First-principles data

compound	space group	system	theory	remark	result
Co6Ti4ScLu	I4/mmm	external pressure of 5 GPa	PBEsol	-	D(E) averaged from about 0.4 eV below to about 0.4 eV above EF 0.941 states/eV per atom; spin polarisation near the Fermi level -0.50 %; largest local spin magnetic moment μ_spin 0.153 Bohr magnetons
PtRhRuV	Pmmm	-	PBEsol	-	νH 0.240; polycrystalline longitudinal sound velocity 6.322 km/s; aggregate shear-wave velocity VS 3.699 km/s; elastic-constant Debye temperature TD 512.2 K
BiSb3O6	Pc	-	r2SCAN	-	average nearest-neighbor distance around Bi (CN = 5) 2.307 angstrom; average nearest-neighbor distance around Sb (CN = 5) 2.241 angstrom
Al3NP2	Imm2	-	vdW-DF2	doubtful	CBM effective mass 0.22 m_e